| compound | symmetry | case | theory | remark | result |
|---|---|---|---|---|---|
| reaction Al(CH3CH(CH2)CH3)* → Al* + CH3CH(CH2)CH3* on Al/Cu-terminated θ-CuAl2(101) | - | - | harmonic transition-state theory on optB88-vdW//rev-vdW-DF2 | the same calculation in rev-vdW-DF2 missed its lab check on barriers | log10 of the forward rate constant in s⁻¹ (200 °C) 4.3; log10 of the forward rate constant in s⁻¹ (300 °C) 5.7; log10 of the forward rate constant in s⁻¹ (400 °C) 6.7; log10 of the backward rate constant in s⁻¹ (300 °C, per site at unit coverages) 6.3 |
| otherwise H-covered Si(110) | - | band of the bend of SiH bonded to three Si (4 modes per cell) at the reacting site after the step SiH2Cl2(g) → SiH2Cl* + Cl* (at two bonded surface atoms (bare Si and bare Ge)), 1.3 nm² cell | r2SCAN+rVV10 | the product may have lower forms | harmonic wavenumber of the band's lowest mode 608 cm-1; harmonic wavenumber of the band's highest mode 651 cm-1 |
| fluorinated monoclinic HfO2(001), with 7.6 bridging F per nm², then modified (added HF: 0.9 per nm²) | - | recoil ejection of HfF from the surface, kick along the outward surface normal applied to HfF as a unit, 4 Hf-O and 2 Hf-F surface bonds, Hf 1.74 Å beneath the topmost atom, 1.06 nm² supercell, T = 0 K | r2SCAN meta-GGA | - | mean length of its Hf-O bonds to the surface (before the kick) 2.17 Å; mean length of its Hf-F bonds to the surface (before the kick) 2.09 Å; Hf-F bond length within the group (before the kick) 1.92 Å; total Bader charge of the group (before the kick) 2.03 e; Bader charge of the kicked Hf (before the kick) 2.72 e; mean Bader charge of the F bonded to it (before the kick) -0.73 e |
| Ga7AlAs8 | F-43m | interstitial Mn, an ordered alloy | r2SCAN meta-GGA | a lower state may be missing | unpaired electrons (charge +2) 5; unpaired electrons (charge +1) 4; local moment on the Mn atom (charge +2, in its PAW sphere) 4.07 μB; local moment on the Mn atom (charge +1, in its PAW sphere) 3.74 μB |
| polar Pca2₁ ZrO2 with cation-site fractions of 6.25% Ca and 6.25% Mo | - | fully relaxed, single Zr28Ca2Mo2O64 SQS | HSE06 hybrid DFT | - | mean static permittivity (at fixed strain) 29.9; static permittivity along the long axis a (at fixed strain) 21.7; static permittivity along b (at fixed strain) 30.7; static permittivity along the polar axis c (at fixed strain) 37.2 |
| bare Cu(111) surface | - | surface Cu atom (bonded to 9 Cu, and to In of the adsorbate; 0.1 Å below the adsorbate-free surface's top heavy atom; one of 3 alike) beside intact adsorbed InCl3, adsorbed at an areal density of 1.14/nm² | r2SCAN+rVV10 | at best metastable, as a reacted form is lower | shortest bond length Cu-Cu 2.42 Å; longest bond length Cu-Cu 2.55 Å; bond length Cu-In (to the adsorbate) 2.64 Å |
| second TS of Ti-O bond breaking in the Ti-silicate model cluster TiF3-OSi(OH)3 by HCl in aqueous solution | - | 3 further explicit waters, etchant at 1 mol/L, its parts already together, a path on which the metal first binds the new group; at this point: H transfer | ωB97M-V/SMD//B3LYP-D4 | - | Ti-O Wiberg bond order (bond to the leaving group) 0.46; intrinsic atomic orbital charge on the central Ti 1.55 e; intrinsic atomic orbital charge on the leaving O -0.92 e |
| slab model of the tetragonal Hf0.5Zr0.5O2 (101) surface (P42/nmc, free-standing, 6 cation layers) | - | indexed on a 3.6 × 3.6 × 5.2 Å cell, Hf and Zr in alternate planes, with 2 H2O taken up on each face, doped with 1 Sr for Hf and 1 O vacancy per 45 Å² cell, dopants in the outermost cation layer at the face with the higher vacuum level before doping | r2SCAN+rVV10 | this method missed its lab check | segregation energy from the film's middle (negative if favorable) -1.584 eV per Sr |
| α-quartz SiO2 | - | substitutional Ge impurity at the Si site paired with a substitutional Mg impurity at the Si site (Ge_{Si}–Mg_{Si}), charge -1, spin 1/2, about C1 symmetry, nucleus: Mg with 4 O at 1.83 to 1.97 Å, part of the defect, 1.97 Å from the atom with the most spin | PBEsol on HSE06 geometries | HSE06, which gave the structure, may spread the hole too far | quadrupole coupling eQVzz/h of ²⁵Mg 15.7 MHz; net spin on the atom (in its Voronoi cell) -0.006 electrons |
| ZrN | Fm-3m | Be diffusing by the vacancy mechanism, substitutional on the Zr site, paired with V_Zr | r2SCAN meta-GGA | - | Bader charge of Be (at the transition state) 1.69 e; magnetic moment of Be (at the transition state) 0 μB; relaxation volume (at the transition state) 0.5 Å³; shortest Be-N distance (at the transition state) 1.65 Å |
| indium gallium oxide (amorphous, 1 In per 2 Ga) | - | O atom (bonded to 3 In and 1 Ga; 3.91 Å from the defect) at an O vacancy (charge +2; the missing O was bonded to 3 In and 1 Ga; nearest metals Ga at 2.3 Å, In at 2.3 Å, In at 2.4 Å, In at 2.7 Å and Ga at 2.9 Å) | r2SCAN meta-GGA | such values missed their lab check; a learned potential made the glass | quadrupole coupling C_Q of ¹⁷O -3.11 MHz; field-gradient asymmetry η 0.82 |
| the reaction Rh(Me-amd)(CO)2* → Rh(Me-amd)(CO)* + CO* on Rh(111) precovered with 15.9 Zn per nm² | - | 1.57 nm² cell, Me-amd: N,N'-dimethylacetamidinate | harmonic transition-state theory on RPBE//rev-vdW-DF2 | the barrier may be too high, as the path starts above the reactants' lowest state; may be too fast, as any rise to the separated fragments isn't counted; the reactant is unbound in this method, so this means little | log10 of the forward rate constant in s⁻¹ (200 °C) 3.2; log10 of the forward rate constant in s⁻¹ (300 °C) 5.0; log10 of the forward rate constant in s⁻¹ (400 °C) 6.2 |
| addition reaction MoO2Cl2 + HF → MoO(OH)Cl2F in the gas phase | - | - | ωB97M-V//ωB97X-D3(BJ) | - | Eckart tunneling factor at the highest transition state (100 °C) 1.8; Eckart tunneling factor at the highest transition state (200 °C) 1.4; Eckart tunneling factor at the highest transition state (300 °C) 1.3; Eckart tunneling factor at the highest transition state (400 °C) 1.2 |
| 4H-SiC | - | C antisite on the Si site paired with a substitutional S impurity at the C site (C_{Si}–S_{C}), 4H polytype, charge +1, spin 1/2, on the hexagonal site of C and the quasi-cubic site of Si, about Cs symmetry, nucleus: C with 4 Si at 1.87 to 1.90 Å, 4.34 Å from the atom with the most spin, mean of 2 alike | HSE06 hybrid DFT | - | isotropic ¹³C hyperfine coupling a 15.7 MHz; axial ¹³C hyperfine coupling b (A∥ = a + 2b) 1.33 MHz; net spin on the atom (in its Voronoi cell) 0.014 electrons; net s spin on the atom (in its PAW sphere) 0.003 electrons; net p spin on the atom (in its PAW sphere) 0.006 electrons |
| wurtzite GaN co-doped with Mg (8.33% of cation sites) and Ge (8.33% of cation sites) | - | zero stress, single Ga40Mg4Ge4N48 SQS, lowest-energy unconstrained switching path found, 48 f.u. reversed | r2SCAN+rVV10 | - | volume per cation site (at the transition state) 23.32 Å³; c/a ratio (at the transition state) 1.643; calculated band gap (at the transition state) 1.93 eV |
| Ru monomer at a triangular-microfacet B step of Ru(0001) with every third edge atom replaced by Ta | - | - | transition-state theory on RPBE with PBEsol's prefactor | the same calculation in r2SCAN+rVV10 missed its lab check on barriers; the added element's arrangement is assumed; the prefactor is assumed, and may be tenfold off | rate per path of descending the step by exchange (25 °C) 36 s⁻¹; rate per path of descending the step by exchange (100 °C) 5900 s⁻¹; rate per path of descending the step by exchange (250 °C) 2e+06 s⁻¹; rate per path of descending the step by exchange (400 °C) 5e+07 s⁻¹ |
| layered hexagonal (held flat) AlN with Ca on 8.33% of the cation sites and Zr on 8.33% of the cation sites | - | clamped to the wurtzite phase's (0001) plane at +1% biaxial strain, one quasi-random Al40Ca4Zr4N48 cell | HSE06 on r2SCAN+rVV10 geometries | not checked against measurements | energy relative to the wurtzite film 293.3 meV per formula unit |
| Zr | P63/mmc | Ge diffusing by the vacancy mechanism, substitutional on the Zr site, paired with V_Zr | PBEsol on r2SCAN geometries | not checked against measurements | migration barrier (within the (001) plane) 1.12 eV; upper bound on the migration barrier (in all three dimensions) 1.25 eV; top of the highest hop in which the guest moves (above the lowest guest-vacancy pair) 1.12 eV; solute-vacancy binding energy (positive if they attract) 0.17 eV |
| gaseous Mo(O)Me | - | name: methyloxomolybdenum | binary-encounter-Bethe (BEB) theory on G0W0 levels//ωB97X-D3(BJ) | not checked against measurements | electron-impact ionization rate coefficient (Maxwellian electrons, kT = 2 eV) 5.3e-16 m³/s; electron-impact ionization rate coefficient (Maxwellian electrons, kT = 3 eV) 3.4e-15 m³/s; electron-impact ionization rate coefficient (Maxwellian electrons, kT = 5 eV) 1.8e-14 m³/s; electron-impact ionization rate coefficient (Maxwellian electrons, kT = 10 eV) 8.2e-14 m³/s |
| argutite (GeO2) | - | substitutional As impurity at the Ge site paired with a substitutional N impurity at the O site (As_{Ge}–N_{O}), charge +1, spin 1/2, about Cs symmetry, nucleus: As with 5 O at 1.81 to 1.86 Å and 1 N at 1.88 Å, part of the defect, 1.88 Å from the atom with the most spin | r2SCAN on HSE06 geometries | - | quadrupole coupling eQVzz/h of ⁷⁵As -62.6 MHz; net spin on the atom (in its Voronoi cell) -0.009 electrons |
| gallium zinc oxide (amorphous, 1 Ga per 1 Zn) | - | O atom (bonded to 2 Ga and 1 Zn at 1.84 to 2.01 Å) (the lower in coupling of 2 such), quenched structure 8, no defects | r2SCAN with semicore states | such values missed their lab check; a learned potential made the glass; the sign means little, as η is near 1 | quadrupole coupling C_Q of ¹⁷O -5.18 MHz |
| antipolar Pbca phase of ZrO2 with Mg and Nb substituted on 3.12% and 6.25% of the cation sites, respectively | - | fully relaxed, single Zr29Nb2MgO64 SQS | r2SCAN meta-GGA | not checked against measurements | shortest edge of the pseudocubic cell 5.029 Å; middle edge of the pseudocubic cell 5.087 Å; longest edge of the pseudocubic cell 5.255 Å |
| CdTe | - | diffusion of interstitial F, path: the lowest for long-range travel, charge -1 | r2SCAN meta-GGA | not checked against measurements | lowest principal value of the saddle's elastic dipole less the ground state's orientation average (positive if it expands the crystal) -3.0 eV; middle principal value of the saddle's elastic dipole less the ground state's orientation average (positive if it expands the crystal) -2.1 eV; highest principal value of the saddle's elastic dipole less the ground state's orientation average (positive if it expands the crystal) 2.6 eV |
| the reaction SiH3CH3* → SiH2CH3* + H* on Co/Si-terminated CoSi(100) precovered with 1.3 iPr-amd per nm² | - | 1.56 nm² cell, iPr-amd: N,N'-diisopropylacetamidinate | RPBE//rev-vdW-DF2 | not checked against measurements; it may split as it lands | reaction energy (each species adsorbed separately) -0.40 eV |
| alpha-Al2O3 | - | substitutional W impurity at the Al site (W_{Al}), spin magnetic moments of 0 and 1 μB in charge states -3 and -4, respectively | HSE06 hybrid DFT | one charge is never the lowest (negative U); an unsure charge correction; other motions may carry the capture; one vibration describes it poorly; a lower state was found; from an extrapolated curve; such barriers missed their lab check, and real ones can be far lower | Marcus capture barrier (hole capture at charge -4) 2.32 eV |
| the reaction H2* + Cl* → HCl* + H* on Al-terminated NiAl(100) | - | - | harmonic transition-state theory on RPBE//rev-vdW-DF2 | only an estimate, as no saddle converged; a reactant or product has no intact minimum | log10 of the forward rate constant in s⁻¹ (200 °C, per site at unit coverages) -5.5; log10 of the forward rate constant in s⁻¹ (300 °C, per site at unit coverages) -2.9; log10 of the forward rate constant in s⁻¹ (400 °C, per site at unit coverages) -1.0 |
| Ru diffusion along the coincidence interface of Cu(111) with Ti(0001) | - | 4:3 interface supercell, azimuthal rotation 30°, misfit strain of -0.6% and -0.6% taken up by Ti | RPBE | the same calculation in r2SCAN missed its lab check; an idealized interface; metastable, as the host can rebuild around the defect | activation energy including any defect formation (along [-101]) 1.42 eV; activation energy including any defect formation (along [1-21]) 1.42 eV |
| outward diffusion of F at the Mo/Si-terminated tetragonal MoSi2(110) surface | - | the most weakly bound atom of an adsorbed layer of 5.6 F atoms/nm² (3 per cell), with the others left on the surface, from its most stable site 2.15 to 4.3 Å deep to that on the surface | RPBE on rescaled rev-vdW-DF2 geometries | not checked against measurements; run without spin, though it may be magnetic; metastable, as a structure with a displaced host atom lies over 1 eV lower; a lower route may have been missed; the saddle leads to a state with a displaced host atom; not the effective barrier, as the route passes a lower minimum that would trap the atom | energy of the saddle point relative to the starting site (without zero-point energy) 0.06 eV |
| amorphous In-Ga-Zn oxide (In:Ga:Zn = 1:2:1) | - | O atom (bonded to 1 In and 2 Ga; 3.02 Å from the defect) at interstitial H (charge -1; as a hydroxyl; nearest metals Ga at 2.4 Å, Zn at 2.6 Å, In at 3.0 Å, Ga at 3.1 Å and Ga at 3.5 Å) | HSE06 on r2SCAN geometries | such values missed their lab check; a learned potential made the glass; it may ionize in a larger cell; metals trap two of the electrons, and in HSE06 such forms are almost never as stable as charge +1 | quadrupole coupling C_Q of ¹⁷O 4.46 MHz |
| GaN | - | substitutional As impurity at the N site paired with a substitutional B impurity at the Ga site (As_{N}–B_{Ga}), charge +1, spin 1/2, about Cs symmetry, nucleus: Ga with 3 N at 1.92 to 1.93 Å and 1 As at 2.31 Å, 2.31 Å from the atom with the most spin, mean of 2 alike | HSE06 hybrid DFT | - | quadrupole coupling eQVzz/h of ⁶⁹Ga 13.6 MHz; field-gradient asymmetry η 0.35; net spin on the atom (in its Voronoi cell) 0.014 electrons; net s spin on the atom (in its PAW sphere) -0.002 electrons; net p spin on the atom (in its PAW sphere) 0.004 electrons; net d spin on the atom (in its PAW sphere) 0.005 electrons |
| an O vacancy near the interface of amorphous La2O3 on amorphous SiO2 | - | 0.5 Å into the amorphous La2O3 from interface 1 | TASK | one site in one model; the same calculation in HSE06 missed its lab check | transition level above valence band of amorphous La2O3 (+1/0) 2.27 eV |
| wurtzite AlN | P63mc | Be on Al's site next to Ca on Al's site, in its lowest form at each charge | r2SCAN meta-GGA | not checked against measurements | lowest principal value of the elastic dipole (positive if it expands the crystal) (charge -1, Fermi level at the valence band top) 1.8 eV; middle principal value of the elastic dipole (positive if it expands the crystal) (charge -1, Fermi level at the valence band top) 12.8 eV; highest principal value of the elastic dipole (positive if it expands the crystal) (charge -1, Fermi level at the valence band top) 15.4 eV |